First-principles data

Calculations on gaseous WO2I⁺ (singlet, cation of: iododioxotungsten) with ωB97X-D3(BJ) yield a ZPE correction of 0.200 eV.
With ωB97X-D3(BJ), we obtain for gaseous RuH2(CO)3⁻ (doublet, anion of: tricarbonyldihydridoruthenium) a ZPE correction of 1.053 eV.
With ωB97X-D3(BJ), we obtain for gaseous Zn(MeCp)⁻ (singlet, rearranged, anion of: (methylcyclopentadienyl)zinc) a ZPE correction of 2.974 eV.
With ωB97X-D3(BJ), we obtain for gaseous W(C6H6)(CO)2⁺ (doublet, cation of: (benzene)dicarbonyltungsten) a ZPE correction of 3.249 eV.